r2SCAN predicts that spinel magnesium orthosilicate has an optical dielectric constant calculated with r2SCAN of 2.90. HSE06 gives SrGeAs2 [#122] (spin-paired calculation) an average volume per atom of 27 Å^3/atom. r²SCAN+rVV10 gives CsIn2GaTh3Te3 [#71] a B0 of 35 GPa. HSE06 gives CuHgBe2InTe5 [#5] a theoretical smallest direct gap of 1.69 eV, a bandgap calculated with spin–orbit coupling (SOC) of 1.44 eV, a ρ of 6.18 g cm⁻³ and a ΔE vs. competing phases of 35 meV/atom. r2SCAN predicts that Ca2Ta4C5 [#164] has a heat of formation of -0.5 eV atom⁻¹. band alignment in G0W0 (on r²SCAN's bands) gives Rb11SbTe4 (211) [#87] a G0W0 ionization potential of 2.93 eV. r2SCAN predicts that Cu3PSe4 (copper selenophosphate) [#121] has a B0 of 72 GPa. r²SCAN+U predicts that LiCo34BO36 [Pm] has a ρ of 5.14 g cm⁻³ and a ΔE vs. competing phases of 19 meV/atom. r²SCANh gives PdIn7V7O28(SO4) [#1] an average volume per atom of 13 Å^3/atom. DD-RSH-CAM with spin-orbit coupling predicts that Mg2Sn3O8 [#2] has a theoretical band gap Eg of 5.5 eV. r2SCAN gives chalcopyrite zinc silicon nitride a ρ of 4.93 g cm⁻³, a ΔE vs. competing phases of 7 meV/atom and a cohesive energy of the solid of 4.89 eV atom⁻¹. r2SCAN predicts that the (101) surface of SrLa2Cu2O7 [I4mm] has a surface formation energy of 1.3 J/m2.